AlN, defect pair of aluminum-site magnesium and aluminum-site magnesium, charge 0, spin 1, about Cs symmetry, nucleus: Al with 4 N at 1.86 to 1.90 Å, 1.87 Å from the atom with the most spin, mean of 2 alike | r2SCAN on HSE06 geometries (remark: the isotropic part lacks core polarization) | isotropic ²⁷Al HFCC: -12.6 MHz | b(²⁷Al) = (A_∥ − A_iso)/2: 0.28 MHz
α-Al2O3 (No. 167), defect pair of aluminum-site hafnium and aluminum-site silicon, charge -1, spin 1/2, about C3 symmetry, nucleus: Al with 6 O at 1.78 to 1.99 Å, 3.0 Å from the atom with the most spin, mean of 3 alike | r2SCAN on HSE06 geometries (remark: this charge is never the stable one; the isotropic part lacks core polarization) | isotropic ²⁷Al HFCC: 9.99 MHz | b(²⁷Al) = (A_∥ − A_iso)/2: 0.68 MHz